Computed values

Calculations on monoclinic CaMgBa2Se4 [No. 10] with AM05 yield a hole effective mass mh* harmonically averaged over directions of 0.391 m_0.
Calculations on Ca4MgTe5 [R-3m] with r2SCAN meta-GGA yield a hole effective mass mh* harmonically averaged over directions of 0.397 m_0.
Calculations on orthorhombic Be4Se3O [No. 38] with r2SCAN meta-GGA yield a hole effective mass mh* harmonically averaged over directions of 0.420 m_0.
With GGA-PBEsol, we obtain for KYLuF7 [Amm2] (remark: doubtful) a hole effective mass mh* harmonically averaged over directions of 5.873 m_0.